Computed values

| compound | system | method | remark | change in the ideal tensile strength from the clean boundary's [%] |
|---|---|---|---|---|
| Zn in place of Cu at a Σ5 symmetric tilt grain boundary in FCC Cu (boundary plane (210), tilt axis [001]) | boundary decorated with one Zn atom per 0.14 nm², elongated along its normal at 0 K with the cross-section held fixed, bicrystal cell of 30 sites, smallest width 3.6 Å, interboundary distance 12 Å | RPBE | not checked against measurements; too small to tell from the scatter between runs | -8.7 |